First-principles data

Task: estimate the r2SCAN+D3(BJ) result for YTiCu (P4/nmm).
Answer: ΔHf -0.1 eV per atom

Q: What does LDA give for cubic Sc-Mn-Rh-Pt compound ScMnRhPt (F-43m, No. 216)?
A: The ΔHf is -0.6 eV per atom.

Q: What does LDA give for tetragonal SnZn4Se5 (tin zinc selenide) (I-4, No. 82)?
A: The directionally averaged hole effective mass (harmonic mean) is 0.814 m₀.

Q: What does HISS+SOC give for Ga3PSb2 (P3m1)?
A: The calculated energy gap is 0.0 eV.

Q: What does PET-OMAD-S (machine-learned potential) give for cubic Ag3BiSe4 (silver bismuth selenide) (P-43m, No. 215)?
A: The frequency of the lowest Γ-point optical mode (negative values denote imaginary frequencies) is 19.46 cm^-1.

Task: estimate the r²SCAN result for tetragonal V-Mo compound V3Mo5 (P4/mmm, No. 123) (at 4 GPa) (remark: without LO-TO splitting).
Answer: highest Γ-point phonon frequency 317 cm^-1

Q: What does LDA give for orthorhombic Y4PSb3 (Cmmm, No. 65) (remark: without LO-TO splitting)?
A: The highest Γ-point phonon frequency is 242 cm^-1.

Task: estimate the PBEsol+DMFT result for tetragonal Ti2SiPTe2 (P-4m2, No. 115).
Answer: largest screened d-shell local moment in the paramagnetic phase 0.102 μB, largest instantaneous d-shell magnetic moment 1.610 μB and quasiparticle mass enhancement 1.128